DFT results

VNi2Al intermetallic [#225] / r2SCAN meta-GGA / theoretical band-gap energy: 0.0 eV [experiment: band gap 0 eV (Heusler, a metal, no gap)]
Fe5CoRh2 intermetallic [#139] / HSE06 hybrid DFT / theoretical band-gap energy: 0.0 eV